r²SCAN gives CuGa$_{3}$As$_{2}$Te$_{2}$ (space group P-4m2, #115) a lattice thermal conductivity in its best direction at 300 K by the Boltzmann equation in r2SCAN of 15.22 W/(m K).
r2SCAN with the coupling to phonons gives Ti4NbGe3 (space group P-31m) (spin-orbit: if heavy) a Sommerfeld coefficient γ in r2SCAN, with any correction for spin-orbit coupling of 17.82 mJ/(mol K²).